Computed values

Mg5 Pt1 Rh4 (P4/mmm), (110) surface, t_film = 4.4 Å by r2SCAN meta-GGA → mean nearest-neighbor separation 2.633 Å, distance between the top and bottom atomic planes of the slab 3.225 Å, closest atom–atom distance 2.578 Å
Mo2 Re1 Se8 W1 (Pm), isolated sheet, 2 monolayers by r2SCAN+D3(BJ) → mean nearest-neighbor separation 2.514 Å, vertical distance between the top and bottom atoms 9.777 Å, average spacing between neighboring layers 6.461 Å
Pd3Se2 (Cmcm), (100) surface, 5.4 Å film by r2SCAN meta-GGA → mean nearest-neighbor separation 2.511 Å, distance between the top and bottom atomic planes of the slab 3.759 Å, closest atom–atom distance 2.475 Å
IrB (P4/nmm), (100) surface, 17.1 Å film by r2SCAN meta-GGA → mean nearest-neighbor separation 2.041 Å, distance between the top and bottom atomic planes of the slab 15.62 Å, closest atom–atom distance 1.945 Å
CaAuInGa (Cmc21), (010) surface, 15.8 Å film by r2SCAN meta-GGA → mean nearest-neighbor separation 2.827 Å, distance between the top and bottom atomic planes of the slab 13.99 Å, closest atom–atom distance 2.681 Å
Ge1 N2 Sr6 (C2/m), (010) surface, t_film = 7.9 Å by r2SCAN meta-GGA → mean nearest-neighbor separation 2.579 Å, distance between the top and bottom atomic planes of the slab 6.220 Å, closest atom–atom distance 2.397 Å
Co3 Fe2, thin film exposing the (0001) face, around 10 Å thick, {111} surface in the parent cubic setting, substitutional Ni on the outermost Fe sites by DFT (PBEsol) → mean nearest-neighbor separation 2.431 Å, vertical distance between the top and bottom atoms 7.935 Å, distance from a substituted site to the nearest host atom in the film 2.426 Å
Fe8N, (101) film, about 8 Å thick, with Co for the outermost Fe by DFT (PBEsol) → mean nearest-neighbor separation 1.988 Å, vertical distance between the top and bottom atoms 6.421 Å, distance from a substituted site to the nearest host atom in the film 1.779 Å
Mo3 Nb1 (R-3m), (0001) surface, t_film = 5.5 Å by r2SCAN meta-GGA → mean nearest-neighbor separation 2.547 Å, distance between the top and bottom atomic planes of the slab 4.333 Å, closest atom–atom distance 2.474 Å
CmAs, thin film exposing the (001) face, ~12 Å thick, outermost Cm replaced by Er by DFT (PBEsol) → mean nearest-neighbor separation 2.889 Å, vertical distance between the top and bottom atoms 8.812 Å, distance from a substituted site to the nearest host atom in the film 2.867 Å
Sc3O (P6322), (11-20) surface, 5.6 Å film by r2SCAN meta-GGA → mean nearest-neighbor separation 2.133 Å, distance between the top and bottom atomic planes of the slab 4.421 Å, closest atom–atom distance 2.043 Å
CeGa2 (P6/mmm), (11-20) surface, 6.3 Å film by DFT (PBEsol) → mean nearest-neighbor separation 2.716 Å, distance between the top and bottom atomic planes of the slab 4.439 Å, closest atom–atom distance 2.474 Å
Ca1 Cl3 Rb1 (P4/mbm), (101) surface, t_film = 8.7 Å by HSE06 hybrid DFT → mean nearest-neighbor separation 2.736 Å, distance between the top and bottom atomic planes of the slab 8.324 Å, closest atom–atom distance 2.546 Å
Ag6 As5 Ba2 (I4/mmm), (101) surface, t_film = 8.9 Å by DFT (PBEsol) → mean nearest-neighbor separation 2.695 Å, distance between the top and bottom atomic planes of the slab 8.548 Å, closest atom–atom distance 2.482 Å
Ag1 Pd2 Sb1, thin film exposing the (110) face, slab thickness of about 9 Å, indexed in the ordered cell, Ag atoms nearest the surface replaced with Cu by DFT (PBEsol) → mean nearest-neighbor separation 2.641 Å, vertical distance between the top and bottom atoms 7.071 Å, distance from a substituted site to the nearest host atom in the film 2.574 Å
ordered Zr₀.₅Ti₀.₅SeTe (Pm), isolated sheet, 1-layer slab by r2SCAN+D3(BJ) → mean nearest-neighbor separation 2.663 Å, vertical distance between the top and bottom atoms 3.712 Å, unit cell dimension a 3.761 Å, lattice constant b 13.08 Å
YScCTe (P63mc), (11-20) surface, 9.2 Å film by r2SCAN meta-GGA → mean nearest-neighbor separation 2.421 Å, distance between the top and bottom atomic planes of the slab 8.900 Å, closest atom–atom distance 2.144 Å
ordered KHgAs₀.₅Sb₀.₅ (P3m1), (11-20) surface, t_film = 4.7 Å by r2SCAN meta-GGA → mean nearest-neighbor separation 2.825 Å, distance between the top and bottom atomic planes of the slab 5.497 Å, closest atom–atom distance 2.524 Å
MgRh2Ni (I-4m2), (100) surface, 7.5 Å film by r2SCAN meta-GGA → mean nearest-neighbor separation 2.554 Å, distance between the top and bottom atomic planes of the slab 6.101 Å, closest atom–atom distance 2.487 Å
CoGa2 (Cmcm), (001) surface, 12.1 Å film by r2SCAN meta-GGA → mean nearest-neighbor separation 2.391 Å, distance between the top and bottom atomic planes of the slab 10.18 Å, closest atom–atom distance 2.300 Å
SbTeBr (P3m1), sheet, 2 layers by r2SCAN+D3(BJ) → mean nearest-neighbor separation 2.981 Å, vertical distance between the top and bottom atoms 10.16 Å, average spacing between neighboring layers 6.653 Å
Fe1 Mo1 Ti2 (P4/mmm), (110) surface, t_film = 8.5 Å by DFT (PBEsol) → mean nearest-neighbor separation 2.497 Å, distance between the top and bottom atomic planes of the slab 6.473 Å, closest atom–atom distance 2.399 Å
Pt4Au (I4/m), (110) surface, 13.3 Å film by r2SCAN meta-GGA → mean nearest-neighbor separation 2.690 Å, distance between the top and bottom atomic planes of the slab 12.09 Å, closest atom–atom distance 2.615 Å
Ga2 Ir2 Mg1 Sc1, thin film exposing the (11-20) face, t ≈ 9 Å, outermost Ga atoms replaced with Al by DFT (PBEsol) → mean nearest-neighbor separation 2.554 Å, vertical distance between the top and bottom atoms 7.090 Å, distance from a substituted site to the nearest host atom in the film 2.464 Å